Computed values

1. nickel gallium phosphide Ni<sub>5</sub>GaP (No. 123), under biaxial strain of +1.6% in the (100) plane, other dimensions fixed: r2SCAN+rVV10 N(E) within ~0.2 eV of E<sub>F</sub> 0.177 states/eV per atom, strain energy per atom 8.165 meV/atom, mean in-plane normal stress in the tension-positive convention 6.995 GPa
2. intermetallic PuGa<sub>2</sub> (No. 191), under biaxial strain of +2.25% in the (11-20) plane, other dimensions fixed: LDA N(E) within ~0.2 eV of E<sub>F</sub> 2.493 states/eV per atom, average v<sub>F</sub> 1.220 10⁵ m/s, spin polarization near E<sub>F</sub> 73.23 %, largest on-site spin moment 5.153 μ_B
3. potassium copper sulfide KCu<sub>4</sub>S<sub>3</sub> (No. 123): optB88-vdW N(E) within ~0.2 eV of E<sub>F</sub> 0.487 states/eV per atom
4. Co2Al (P63/mmc): PBEsol+SOC N(E) within ~0.2 eV of E<sub>F</sub> 1.719 states/eV per atom, largest on-site spin moment 1.261 μ_B, maximum absolute m<sub>orb</sub> over all atomic sites 0.108 μ_B